Simulation summary

With r2SCAN meta-GGA, we obtain for CaMgSb2 (space group Pnma) a theoretical E<sub>g</sub> of 0.00 eV. Calculations on Tb2Se3 (space group Pnma) with HSE06 hybrid DFT (remark: 4f levels left out) yield a theoretical E<sub>g</sub> of 0.96 eV. Calculations on InGa<sub>2</sub>Te<sub>3</sub>(401) surface (space group C2/m) with r2SCAN+rVV10 yield a surface formation energy of 0.25 J/m². With at 1550 nm, r2SCAN carried to HSE06's gap by Miller's rule, we obtain for Li2ZnSnS4 (space group Pc) a highest phase-matchable effective SHG coefficient at 1550 nm of 3.76 pm/V, a maximum SHG coefficient d for all-parallel polarizations at 1550 nm of 10.29 pm/V, an orientationally averaged second-order non-linear coefficient d for a 1550 nm pump of 5.15 pm/V and a phase-matched figure of merit d_eff²/n³ at 1550 nm of 1.51 pm²/V².